* MnCo4Ni3 intermetallic (space group P-4m2), +2% uniaxial deformation along [001]: DFT (PBE) net moment 1.42 μB/atom
* BiS3Sb (space group Cm): PBE+D3(BJ) volume 24.2 Å³/atom